Calculated properties

Al₃PAs₂ (Imm2, orthorhombic) by SCAN -> calculated band-gap energy 1.78 eV
NiCu₂Ru (P4/mmm, tetragonal) by WC -> net magnetic moment μ 0.39 μ_B/atom
ZnSiO₃ (zinc metasilicate) (Imm2, orthorhombic) by DFT-PBEsol -> E_f -2.17 eV/atom [experiment: ZnSiO3 (phase not stated): formation enthalpy -294.6 kcal/mol (298 K)]
HfZrTi₂Se₈ (Pmm2, orthorhombic) by GFN1-xTB (tight binding) (remark: doubtful: the average over energy may be far from the value at the Fermi level itself, and can even change the other way) -> density of electronic states g(E) within roughly 0.4 eV on either side of the Fermi level 0.935 states/eV per atom
Y2ScAlN4 (P2/m) by PET-MAD-S 1.6 (machine-learned potential) -> volume per atom 12.3 A^3/atom
L12 FeNi₃, uniaxial strain ε = +1% along [001] by DFT-PBEsol -> calculated band-gap energy 0.00 eV
ordered W₀.₂₅Mo₀.₇₅Te₂ (Imm2, orthorhombic) by r2SCAN+rVV10 (remark: doubtful) -> electron effective mass m* 0.48 m₀
hcp ruthenium metal (P6₃/mmc, hexagonal) by GFN1-xTB (tight binding) -> bulk modulus K 216 GPa [experiment: bulk modulus 320 GPa]